Calculated properties

| Formula | Space group | System | Theory | Result |
|---|---|---|---|---|
| Mo3IrN | Pm-3m | - | r²SCAN-L | mean density of states in a window of roughly ±0.2 eV centred on EF 0.930 states/eV per atom |
| hexagonal Co3Si | No. 194 | uniaxial [1-100] strain of -3% | r²SCAN+rVV10 | mean density of states in a window of roughly ±0.2 eV centred on EF 0.895 states/eV per atom; E_strained − E_unstrained 12.10 meV/atom; uniaxial stress (tension positive) -12.98 GPa |
| orthorhombic copper cadmium tin selenide (Cu2CdSnSe4) | No. 25 | - | revTPSS | mean density of states in a window of roughly ±0.2 eV centred on EF 0.082 states/eV per atom |
| tetragonal ruthenium dioxide (RuO2) | No. 136 | - | LDA (VWN) | mean density of states in a window of roughly ±0.2 eV centred on EF 0.597 states/eV per atom |
| tetragonal Mo4Ti3 | No. 139 | +0.8% biaxial strain parallel to (001) | PBEsol | mean density of states in a window of roughly ±0.2 eV centred on EF 1.085 states/eV per atom; E_strained − E_unstrained 2.094 meV/atom; average in-plane normal stress (+ tensile, − compressive) 2.735 GPa |
| trigonal Nb2TiSi2C5 | No. 156 | - | MS2 | mean density of states in a window of roughly ±0.2 eV centred on EF 0.377 states/eV per atom |
| orthorhombic RhTa5 | No. 65 | - | r²SCAN+D3(BJ)-ATM | mean density of states in a window of roughly ±0.2 eV centred on EF 0.684 states/eV per atom |
| tetragonal SrSi6 | No. 123 | - | rMS-RPBEl | mean density of states in a window of roughly ±0.2 eV centred on EF 0.549 states/eV per atom |